aqueous [In(OH)(H2O)5]²⁺ ion, octahedral, singlet by B3LYP-D4/C-PCM with no outer waters -> bond length from In to hydroxide 2.044 Å, shortest bond length from In to water 2.224 Å, longest bond length from In to water 2.253 Å